DFT results

Crystal  Symmetry  Theory  Electronic density of states at the Fermi level N(EF) [per eV per atom]
calcium palladium germanide CaPd2Ge  Cmcm  r2SCAN  0.38
CaRu2Sn2B  P4/mmm  r2SCAN  0.32
Nb-Ir-Au compound Nb2IrAu  P4/mmm  r2SCAN  0.67
Mg-Ag-Al compound MgAg4Al  Amm2  r2SCAN  0.28
copper chromium titanium selenide Cu3Cr4Ti2Se12  C2/c  r2SCAN  0.24
Nb-W-Ga compound Nb2WGa2  P4/mbm  r2SCAN  0.31
La2FeCo2  Immm  r2SCAN  0.80
Sc-Ta-Ni-Pt compound ScTaNi2Pt4  Pmm2  r2SCAN  0.54
V-Ni-Al compound VNiAl2  P4/mmm  r2SCAN  0.49
Mg-Ni-In compound MgNiIn  Pnma  r2SCAN  0.40
Mg-Zr-Zn compound MgZrZn4  P6/mmm  r2SCAN  0.30
barium rhodium bismuth arsenide BaRhBiAs  P4/nmm  r²SCAN+rVV10  0.62